gas-phase reaction e + IrI(CO)₃ → CO⁺ + IrI(CO)₂ + 2e by r²SCAN-D4//ωB97X-D3(BJ) (remark: not checked against measurements) → thermochemical threshold Eth(0 K) 15.53 eV
reaction Mg(SiH₃)Cl(g) + e⁻ → Mg(SiH₃)⁻(g) + Cl(g) by B2GP-PLYP-D3(BJ)//ωB97X-D3(BJ) (remark: not checked against measurements) → thermochemical threshold Eth(0 K) 3.63 eV
GaH₂(NH₃) + H⁻ channel of DEA to gaseous GaH₃(NH₃) by r²SCAN-D4//ωB97X-D3(BJ) (remark: not checked against measurements) → thermochemical threshold Eth(0 K) 2.76 eV
the gas-phase dissociative electron attachment e⁻ + Sn(allyl)Me3 → Sn(allyl)Me2 + CH3⁻ by r²SCAN-D4//ωB97X-D3(BJ) (remark: not checked against measurements) → thermochemical threshold Eth(0 K) 2.75 eV